formula  space group  case  functional  mean nearest-neighbor separation [Å]  film thickness (nucleus to nucleus) [Å]  shortest nearest-neighbor distance [Å]
ZnCo2Sc2(100) slab  #71  7.9 Å thick layer  r²SCAN  2.391  6.025  2.189
Y2Al  Pnma  (001) surface, 18.7 Å film  GGA-PBEsol  3.043  17.25  2.940